DFT results

compound, space group, case, experiment, functional, calculated VBM–CBM gap [eV]
Sn₂Te, P6₃/mmc, -, -, HSE03, 0.0
Li₂SrSnSe₄, I-42m, -, -, GW (G0W0 from HSE06), 3.4
Hf2TaTiO8, C222, -, -, optPBE-vdW, 0.0
Ca₆SnSiO₂, P4/mmm, -, -, r²SCANh, 0.6
Ta₅CoSi₂, P-4m2, on the lattice of V5CoSi2, -, r²SCAN, 0.0
Ni₂Ag₂In₅Bi, P3m1, +3% biaxial strain in the (0001) plane, -, HSE06, 0.0
beta-Sn, I41/amd, +1.2% uniaxial strain along [001], "unstrained Sn (I41/amd): band gap 0 eV (a metal, no gap)", PBEsol+D3, 0.0
L12 TiNi₃, Pm-3m, -, -, LDA, 0.0